Simulation summary

amorphous InGaZnO4, O atom (bonded to 1 In, 1 Ga and 1 Zn; 2.76 Å from the defect) at an O vacancy holding one H (charge -1; as H on metal; the missing O was bonded to 1 Ga and 2 Zn; nearest metals Ga at 1.7 Å, Zn at 1.9 Å, Zn at 2.1 Å, Ga at 3.2 Å and Ga at 3.6 Å) by LAK on r²SCAN geometries (remark: such values missed their lab check; a learned potential made the glass; it may ionize in a larger cell; metals trap two of the electrons, and in HSE06 such forms are almost never as stable as charge +1) => NQCC C_Q for ¹⁷O 4.90 MHz